Calculated properties

With r²SCAN, we obtain for the (111) surface of Pt2In2O7 (Fd-3m) (remark: may be polar) a surface energy of 1.77 J/m2. With r²SCAN, we obtain for the (0 0 1) intermetallic TiAg2Al5 surface (P4/nmm, No. 129) an adsorption energy of F by r2SCAN of -2.01 eV.